DFT-r2SCAN gives AuBi2GdO6 (P2/m, no. 10) (remark: without LO-TO splitting) a highest phonon wavenumber at q = 0 (without LO–TO splitting) of 611 cm⁻¹. r2SCAN+rVV10 predicts that C4H9NaO7 (P-1, no. 2) (remark: without LO-TO splitting) has a highest phonon wavenumber at q = 0 (without LO–TO splitting) of 3651 cm⁻¹. DFT-r2SCAN gives HfLiKF6 (P-31c, no. 163) (remark: without LO-TO splitting) a highest phonon wavenumber at q = 0 (without LO–TO splitting) of 589 cm⁻¹. DFT-r2SCAN predicts that CuZrGe2 (P4/nmm, no. 129) (remark: without LO-TO splitting) has a highest phonon wavenumber at q = 0 (without LO–TO splitting) of 246 cm⁻¹.